Computed values

According to DFT-LDA, the Zr2VN3 (010) surface (Immm) (thickness t = 8.9 Å) has an E_vac − EF of 2.80 eV. At the BLYP level, MgSc2Au2 (P4/mbm) (remark: doubtful: it includes the strain energy of another functional's geometry) shows a formation energy from the elements of -0.75 eV per atom. At the DFT (PBEsol) level, the MnRhP (010) surface (Pnma) (thickness t = 7.2 Å) shows a mean NN distance of 2.314 angstrom, a film thickness measured between the outermost atomic centers of 5.423 angstrom and a minimum interatomic distance of 2.274 angstrom. At the r²SCAN+rVV10 level, Pb4SnSe2Te3 (Imm2) (remark: doubtful: it includes the strain energy of another functional's geometry) shows a formation energy from the elements of -0.50 eV per atom. According to HSE06 hybrid DFT, a (0001)-oriented slab of NbRu3 (film thickness ~9 Å) has a DOS within ~0.2 eV of EF of 0.729 states/eV per atom. According to r²SCAN+D3(BJ), HfPtSe3Te (Cm) has a mean interlayer distance of 6.346 angstrom. According to vdW-DF2, Fe5Co2 (R-3m) has a magnetic moment of 2.21 μ_B/atom. According to DFT-LDA, Ga-site Rh (site 1 of 2) in 3R-gallium(II) selenide (substituted fraction x = 1/14) has a M_tot per cell of 1.963 μB and a maximum local spin moment of 0.880 μB. At the PET-OMat-S (machine-learned potential) level, KNa2P (Pmmn) (remark: without LO-TO splitting) shows a highest phonon wavenumber at q = 0 (without LO–TO splitting) of 221 cm^-1. At the PBEsol+U level, the K2CuO2 (110) surface (I4/mmm) (thickness t = 10.9 Å) (remark: doubtful: it includes the strain energy of another functional's geometry) shows a γ_surf of 0.18 J m-2. At the HSE06 hybrid DFT level, stannite Cu2HgSiTe4 shows a theoretical widest band gap in the vicinity of the Fermi level of 0.893 eV and a theoretical HOMO-LUMO energy gap ΔEHL of 0.893 eV. At the vdW-DF-cx level, a neutral N self-interstitial in In2Ga2AlN5 (Cm) (supercell size: 30 atoms, reference: pure elements) (remark: doubtful: it includes the strain energy of another functional's geometry) shows a ΔEf of 3.64 eV.